compound & symmetry & method & inverse screening radius [Å⁻¹] \\
\hline
K2SiAs2 & Ibam & a fit to the RPA's screening (on r²SCAN's bands) & 1.11 \\
β-NaFeO2-type CdGeN2 & - & a fit to the RPA's screening (on r²SCAN's bands) & 1.39 \\
Ca3SiO5 & P63mc & a fit to the RPA's screening (on r²SCAN's bands) & 1.41 \\
CaLa2S4 & I-42d & a fit to the RPA's screening (on r²SCAN's bands) & 1.32 \\
ThSiO4 & P21/c & a fit to the RPA's screening (on r²SCAN's bands) & 1.44 \\
BaLu2O4 & Pnma & a fit to the RPA's screening (on r²SCAN's bands) & 1.44 \\
SrGeTeO6 & P312 & a fit to the RPA's screening (on r²SCAN's bands) & 1.42 \\
CuInAl4S8 & F-43m & a fit to the RPA's screening (on r²SCAN's bands) & 1.29 \\